We ran PBEsol on a neutral barium vacancy (VBa) in BaO3Ta in No. 221 (35 atoms/cell) and found that its D(E) averaged from about 0.4 eV below to about 0.4 eV above EF is 0.207 states/eV per atom.
When a neutral boron vacancy (VB) (site 1 of 2) in B2Li4Pd3Pt3 in No. 4 (24 atoms/cell) is calculated with PBEsol, the D(E) averaged from about 0.4 eV below to about 0.4 eV above EF is 0.321 states/eV per atom.
When N2ScTi in No. 123 is calculated with LDA, the D(E) averaged from about 0.4 eV below to about 0.4 eV above EF is 0.267 states/eV per atom, the ΔE_mix vs. Fm-3m ScN and Fm-3m TiN is 20.21 meV atom⁻¹ and the largest normal-mode wavenumber at the simulation cell's Brillouin-zone center is 628.2 cm-1.
We ran PBEsol on Al2N2Sc3Ta3 in No. 38 and found that its D(E) averaged from about 0.4 eV below to about 0.4 eV above EF is 0.558 states/eV per atom.
We ran r²SCAN on tantalum replacing niobium (Ta_{Nb}) in As2Cl2NbV in No. 10 (1 out of 4) and found that its D(E) averaged from about 0.4 eV below to about 0.4 eV above EF is 0.330 states/eV per atom and its cell spin magnetic moment is 0.001 μ_B.
We ran PBE+D3(BJ) on P substituting for S (site 5 of 6) in HfNbSnS6 in P3m1 (1 in 24) and found that its D(E) averaged from about 0.4 eV below to about 0.4 eV above EF is 0.227 states/eV per atom.
When a neutral interstitial oxygen atom (O_{i}) in C2Ge2Si3Sn in No. 160 (32 atoms/cell) is calculated with LAK, the D(E) averaged from about 0.4 eV below to about 0.4 eV above EF is 0.071 states/eV per atom.
When arsenic replacing carbon (AsC) (site 3 of 5) in C5Si4Ta in No. 156 (1 out of 20) is calculated with LDA, the D(E) averaged from about 0.4 eV below to about 0.4 eV above EF is 0.174 states/eV per atom.